DFT results

* Pt4Si5V (P3m1, No. 156): WC (remark: doubtful: it includes the strain energy of another functional's geometry) formation energy per atom -0.49 eV/atom
* HgPb4S4Te (I4/m, No. 87): r²SCAN formation energy per atom -0.49 eV/atom